formula & symmetry & case & theory & remark & result \\
\hline
beta-silicon nitride & - & defect pair of Hf replacing Si and a Si-on-N antisite defect (Hf_Si–Si_N), charge -2, spin 1/2, on the N site with 3 Si at a mean 1.74 Å, about C1 symmetry, nucleus: N with 3 Si at 1.70 to 1.83 Å, 2.73 Å from the atom with the most spin & PBEsol on HSE06 geometries & - & isotropic hyperfine parameter A_iso of ¹⁴N 2.78 MHz; axial part b of the ¹⁴N hyperfine interaction (A∥ = a_iso + 2b) 1.34 MHz; CQ(¹⁴N) -2.10 MHz; N↑ − N↓ in the atom's Voronoi cell 0.027 electrons \\
h-boron nitride & P6₃/mmc & defect pair of a N-on-B antisite defect and a missing B atom (N_B–v_B), at the measured lattice, charge -2, spin 1/2, about C1 symmetry, nucleus: N with 1 N at 1.29 Å and 1 B at 1.43 Å, 1.29 Å from the atom with the most spin & r2SCAN on HSE06 geometries & in a test radical the isotropic part was over 25% off the all-electron value & isotropic hyperfine parameter A_iso of ¹⁴N 12.9 MHz; axial part b of the ¹⁴N hyperfine interaction (A∥ = a_iso + 2b) 14.3 MHz \\
α-gallium nitride & - & Ca replacing Ga (Ca_Ga), charge 0, spin 1/2, about Cs symmetry, nucleus: N with 3 Ga at 1.96 to 1.98 Å and 1 Ca at 2.26 Å, with the most spin & HSE06 hybrid DFT & - & isotropic hyperfine parameter A_iso of ¹⁴N 28.0 MHz; axial part b of the ¹⁴N hyperfine interaction (A∥ = a_iso + 2b) 36.0 MHz; CQ(¹⁴N) 3.99 MHz; quadrupole asymmetry parameter 0.02; N↑ − N↓ in the atom's Voronoi cell 0.766 electrons; site-projected net spin of s character (PAW sphere) 0.020 electrons \\
w-aluminum nitride & - & defect pair of Ti replacing Al and Zr replacing Al (Ti_Al–Zr_Al), charge 0, spin 1, about Cs symmetry, nucleus: N with 2 Al at 1.83 Å, 1 Zr at 2.03 Å and 1 Ti at 2.10 Å, 2.1 Å from the atom with the most spin & r2SCAN on HSE06 geometries & the ground state is unsure; in a test radical the isotropic part was over 25% off the all-electron value & isotropic hyperfine parameter A_iso of ¹⁴N -1.08 MHz; axial part b of the ¹⁴N hyperfine interaction (A∥ = a_iso + 2b) -1.23 MHz \\
monoclinic zirconia & - & defect pair of Cl replacing O and N replacing O (Cl_O–N_O), charge +3, spin 1/2, on the O site with 3 Zr at a mean 2.09 Å and the O site with 3 Zr at a mean 2.09 Å, about C1 symmetry, nucleus: N with 1 O at 1.37 Å and 2 Zr at 2.15 to 2.26 Å, part of the defect and with the most spin & PBEsol on HSE06 geometries & - & isotropic hyperfine parameter A_iso of ¹⁴N 20.8 MHz; axial part b of the ¹⁴N hyperfine interaction (A∥ = a_iso + 2b) 34.7 MHz; CQ(¹⁴N) -6.26 MHz; N↑ − N↓ in the atom's Voronoi cell 0.685 electrons \\
tetragonal rutile tin dioxide & - & defect pair of N replacing O and Sb replacing Sn (N_O–Sb_Sn), charge +1, spin 1/2, about Cs symmetry, nucleus: N with 1 Sb at 2.07 Å and 2 Sn at 2.14 Å, part of the defect and with the most spin & HSE06 hybrid DFT & - & isotropic hyperfine parameter A_iso of ¹⁴N 31.8 MHz; axial part b of the ¹⁴N hyperfine interaction (A∥ = a_iso + 2b) 41.6 MHz; CQ(¹⁴N) 3.99 MHz; quadrupole asymmetry parameter 0.45; N↑ − N↓ in the atom's Voronoi cell 0.933 electrons; site-projected net spin of s character (PAW sphere) 0.023 electrons \\
alpha-quartz germanium dioxide & - & defect pair of N replacing O and Y replacing Ge (N_O–Y_Ge), charge 0, spin 1, about C1 symmetry, nucleus: N with 1 Ge at 1.87 Å and 1 Y at 2.56 Å, part of the defect and with the most spin & r2SCAN on HSE06 geometries & in a test radical the isotropic part was over 25% off the all-electron value & isotropic hyperfine parameter A_iso of ¹⁴N 43.6 MHz; axial part b of the ¹⁴N hyperfine interaction (A∥ = a_iso + 2b) -22.0 MHz \\
Si2N2O & Cmc21 & P on Si's site next to P on Si's site, charge +1, spin 1/2, about C1 symmetry, nucleus: N with 1 P at 1.67 Å and 2 Si at 1.75 Å, 1.67 Å from the atom with the most spin & r2SCAN on HSE06 geometries & this charge is never the stable one; in a test radical the isotropic part was over 25% off the all-electron value & isotropic hyperfine parameter A_iso of ¹⁴N 31.6 MHz; axial part b of the ¹⁴N hyperfine interaction (A∥ = a_iso + 2b) 3.46 MHz \\